BaLaO (P4/nmm)
functional: HSEsol
DOS within ~0.4 eV of EF: 0.885 states/eV per atom

dipotassium oxide (P-3m1, no. 164)
functional: PBEsol
remark: doubtful
unit-cell edge length c: 6.282 Å

wurtzite-derived β-copper gallium oxide, lead at the gallium position (Pb_Ga), substituted fraction x = 1/8
functional: LDA
net magnetic moment of the simulation cell (spin only): 0.999 Bohr magnetons
highest spin moment of any atom: 0.267 Bohr magnetons

Hf2CN4 (P-3m1, no. 164), (10-11) facet, 14.2 Å thick layer
functional: HSE06
E_surf: 0.96 J m-2

La2InGa (P4/mmm)
functional: r2SCAN+SOC
DOS within ~0.4 eV of EF: 0.589 states/eV per atom

K2UO4 (I4/mmm), (001) surface, 19.8 Å film
functional: HSE06
E_vac − E_CBM: 0.85 eV

AgCu7 (Cmmm, no. 65), lithium at the silver position (Li_Ag), substituted fraction x = 1/4
functional: r2SCAN
DOS within ~0.4 eV of EF: 0.281 states/eV per atom

LaZnSi (P-6m2), (11-20) surface, 10.4 Å film
functional: HSE06
remark: doubtful: it includes the strain energy of another functional's geometry
E_surf: 1.34 J m-2

Ti6C5 (C2/m), (110) surface, 4.4 Å film
functional: r2SCAN
DOS within ~0.2 eV of EF: 0.748 states/eV per atom

Cs2LiFeCl6, slab model of the (110) surface, t ≈ 14 Å, outermost Cl atoms replaced with Br
functional: HSE06
calculated energy gap: 1.33 eV

ordered Cs0.5Na0.5CdSb (C2/m, no. 12)
functional: WC
DOS within ~0.4 eV of EF: 0.173 states/eV per atom

CaPb2O2Cl2 (C2/m, no. 12), free-standing 2D crystal, layer count 1
functional: vdW-DF2
calculated Eg^dir: 3.002 eV

Mg2TaN3, slab model of the (100) surface, ~10 Å thick ({11-20} of the parent hexagonal lattice), outermost Mg replaced by Zn
functional: HISS
calculated Eg^dir: 4.430 eV

ordered K0.5Na0.5GeAs, slab model of the (11-20) surface, t ≈ 8 Å, outermost Na atoms replaced with In
functional: HSE06
calculated energy gap: 0.99 eV

La2CuSi (R3m, no. 160)
functional: HSE06
DOS within ~0.2 eV of EF: 0.611 states/eV per atom
mean Fermi speed: 4.034 10⁵ m/s

Cr4VTe8 (P-3m1, no. 164), selenium at the tellurium position (Se_Te) (3-fold site), substituted fraction x = 1/16
functional: PBEsol
DOS within ~0.4 eV of EF: 0.584 states/eV per atom
spin polarization P close to the Fermi level: 66.26 %
net magnetic moment of the simulation cell (spin only): 25.49 Bohr magnetons
highest spin moment of any atom: 2.943 Bohr magnetons

Rh2Co3 (I4/mmm, no. 139)
functional: PBEsol
DOS within ~0.2 eV of EF: 1.338 states/eV per atom
spin polarization P close to the Fermi level: -20.74 %
shear modulus (VRH average): 129.2 GPa
E_VRH: 330.1 GPa
C11: 443.0 GPa
C12: 116.0 GPa

CoRhNi2Cu3 (P21/m, no. 11)
functional: PBEsol
ΔHf: 0.05 eV/atom

W3CrB4 (P1, no. 1), selenium at the boron position (Se_B) (site 4 of 4), substituted fraction x = 1/16
functional: OFR2
DOS within ~0.4 eV of EF: 0.452 states/eV per atom

Cu8P (I4/mmm, no. 139)
functional: HSE06
remark: doubtful: it includes the strain energy of another functional's geometry
ΔHf: 0.00 eV/atom

Sr3Ga4 (Immm, no. 71), (010) facet, 11.8 Å thick layer
functional: PBEsol
work function Φ: 3.18 eV

Ba2FeBiO6 (I4/mmm, no. 139), neutral hydrogen in an interstitial position (H_i), vs. pure elements, 30 atoms/cell
functional: PBEsol
remark: not the ground state
formation enthalpy: -0.47 eV

CuNiIrS4 (Imma, no. 74), rhodium at the iridium position (Rh_Ir), substituted fraction x = 1/4
functional: HSE06
substitution energy: -0.36 eV

Ba2YO3F (P4/nmm, no. 129), strontium at the barium position (Sr_Ba) (5-fold site), substituted fraction x = 1/8
functional: PBEsol
substitution energy: 0.09 eV